DFT results

V-Au compound V5Au in Cmmm, (100) slab, 8.7 Å thick film | MACE-MPA-0 (machine-learned potential) | surface energy σ 2.12 J/m²
Ni-Cu-In compound Ni2CuIn2 in P-3m1, cobalt on the copper site (CoCu), substituted fraction x = 1/6 | DFT-PBEsol | lattice constant a 4.113 Å | c 5.290 Å | average distance from the dopant site to its 6 nearest neighbors 2.448 Å | relative change in volume per atom -0.178 %
Sr-Zn compound SrZn3 in C2/m, (100) slab, 6.1 Å thick film | DFT-PBEsol | N(E) within ~0.4 eV of EF 0.612 states/eV per atom
PtNi4CuAl6 in P4mm, neutral Ni vacancy (site 2 of 4), 24-atom cell | DFT-PBEsol | N(E) within ~0.4 eV of EF 0.357 states/eV per atom
RbSr2O6I in R-3 | DFT-HSE06 | lattice constant a 6.298 Å | c 14.54 Å
antiperovskite Ti3AlC, oxygen on the carbon site (OC), substituted fraction x = 1/8 | vdW-DF2 | N(E) within ~0.4 eV of EF 0.901 states/eV per atom
(001)-oriented RbO4I surface in I41/a, 12.9 Å thick film | DFT-HSE06 (remark: doubtful: two programs disagree under PBEsol) | calculated lowest direct bandgap 4.788 eV
yttrium nickel aluminum germanide (Y3NiAl3Ge2) in P31m, neutral yttrium vacancy (VY), supercell of 27 atoms | r²SCAN+SOC | N(E) within ~0.4 eV of EF 0.388 states/eV per atom
Fe4Ge, (110) film, about 9 Å thick, with Os for the outermost Fe | HSEsol | N(E) within ~0.2 eV of EF 0.348 states/eV per atom | near-EF spin polarization -7.48 % | maximum local spin moment 3.203 μ_B
magnesium cadmium zinc sulfide (MgCd2Zn3S6) in P31m | DFT-PBEsol | heat of formation -0.82 eV per atom
FrAt in Pm-3m, (110) surface, 6.6 Å film | DFT-HSE06 | VBM depth below vacuum 5.37 eV
Sc-Nb-Pt-Sn compound ScNbPt2Sn2 in Pmn21, neutral tin antisite on the platinum site (SnPt) (next to 1 Nb, 3 Sc and 4 Sn), supercell of 24 atoms | DFT-r2SCAN | average outward displacement of the defect's nearest neighbors 0.129 Å | displacement d_max of the most displaced host atom 0.426 Å